PET-OMAD-S+D3(BJ) (machine-learned potential) run on CdZnBr4 (space group C2/m) finished: energy of formation = -1.1 eV/atom
rev-vdW-DF2 run on Ge₂SSe (space group Pmc2₁), free-standing 2D crystal, 1 layer thick finished: energy of formation = -0.2 eV/atom
DFT-PBEsol run on Ti2MoWGe4Si4 (space group C2) finished: energy of formation = -0.4 eV/atom
DFT-PBE run on In3Sn (space group Cm) (remark: doubtful: it includes the strain energy of another functional's geometry) finished: energy of formation = 0.1 eV/atom